MgCoSi2 (Cmcm) was studied in r²SCAN, where its shear modulus G equals 71 GPa and its modulus of elasticity in tension equals 178 GPa.
Within r2SCAN+rVV10, tetragonal CaZnGa3 (I-4m2, No. 119) is found to have a density of 5.56 g/cm³, an energy relative to competing phases of -17 meV/atom, a cohesive energy of 3.04 eV atom⁻¹ and a DOS at E_F of 0.19 per eV per atom.
trigonal Sr17MgCu18P18 (P-3m1, No. 164) was studied in HSE06, where its computed electronic band gap equals 0.53 eV.
cubic Laves phase ZrMo2 was studied in r²SCAN (remark: +0.25 eV and +0.71 eV on other faces), where its E_ads(C) from r2SCAN equals 0.20 eV.